DFT results

Crystal, Symmetry, System, Method, Bulk modulus B [GPa]
Al₂NP, "P4̄m2, no. 115", lattice parameters set to Ga₂PN values, MACE-MPA-0 (machine-learned potential), 84
Ba₆O₂SnZr, "P4/mmm, no. 123", -, SevenNet-0 (machine-learned potential), 40